DFT results

monoclinic P21/c ZrO$_{2}$ co-doped with Mg (3.12%) and Nb (6.25%) on the cation sublattice, fully relaxed, single Zr$_{29}$Nb$_{2}$MgO$_{64}$ SQS by r2SCAN+rVV10 (remark: not checked against measurements) => energy referenced to the polar Pca21 structure -32.7 meV per formula unit
antipolar orthorhombic (Pbca) HfO2 with Se on 3.12% of the anion sites, variable-cell relaxation to zero stress, Hf$_{32}$O$_{62}$Se$_{2}$ supercell by LDA (remark: not checked against measurements) => energy referenced to the polar Pca21 structure -22.7 meV per formula unit